crystal & system & method & remark & surface-normal component of the infrared intensity per cell [km/mol] \\
\hline
Si(100)-(2×1)-H phase with all dimers doubly occupied as H–Si–Si–H & band of the bend of SiH bonded to three Si (mixed with the symmetric Si-C stretch of CH3 bonded to Si; 3 modes per cell) at the reacting site after the step Si-H* + SiMe3Cl → Si-SiMe3* + HCl, A$_{cell}$ = 1.2 nm² & rev-vdW-DF2 & not checked against measurements; the product may have lower forms & 5.1 \\